First-principles data

Within MACE-MPA-0 (machine-learned potential), FeCu4 [R-3m] is found to have a volume per atom of 12.0 A^3/atom.
Within PET-OMat-S (machine-learned potential), MgCuO2 [P-6m2] (-1% biaxial strain in the (0001) plane) is found to have a volume per atom of 11.0 A^3/atom.